Calculated properties

We ran r2SCAN on LiBeBi [#186] and found that its mean electron effective mass is 0.34 electron masses.
When In2Al3As3P2 [Imm2] is calculated with PBEsol, the mean electron effective mass is 0.12 electron masses.
When BaRaSe₂ [#123] (1 + 1 superlattice) is calculated with LAK (remark: doubtful), the mean electron effective mass is 0.45 electron masses.
When CaCdBi2S4Br2 [C2/m] is calculated with r2SCAN, the mean electron effective mass is 0.41 electron masses.
We ran PBEsol on BeCdSi₂As₄ [#82] and found that its mean electron effective mass is 0.24 electron masses.
We ran r2SCAN on CsRbK₂CdAs₂ [#160] and found that its mean electron effective mass is 0.28 electron masses.
We ran PBEsol on TlHI2 [I4/mcm] and found that its mean electron effective mass is 0.23 electron masses.
We ran HSEsol+SOC on Ga₄NAs₂Sb [#82] (remark: doubtful: the gap is so narrow that the bands may be inverted) and found that its mean electron effective mass is 0.05 electron masses.
When SrSc₂HfO₆ [#148] is calculated with PBEsol, the mean electron effective mass is 1.35 electron masses.
We ran vdW-DF-cx on K₂La₂SSe₃ [#156] and found that its mean electron effective mass is 0.64 electron masses.
When Pb₆S₃Se₂Te [#156] is calculated with PBEsol, the mean electron effective mass is 0.28 electron masses.
When Cs₂SbOCl₅ [#107] is calculated with PBEsol, the mean electron effective mass is 0.66 electron masses.
When ZrSi3C4 [P-4m2] is calculated with TASK, the mean electron effective mass is 0.34 electron masses.
When MgAl₂SeSTe₂ [#1] is calculated with LDA, the mean electron effective mass is 0.25 electron masses.
When TaAlSeCl₄ [#5] is calculated with LDA (remark: doubtful: the gap is so narrow that the bands may be inverted), the mean electron effective mass is 1.54 electron masses.
We ran HSE06 on GaPOTeSe₂ [#1] and found that its mean electron effective mass is 0.83 electron masses.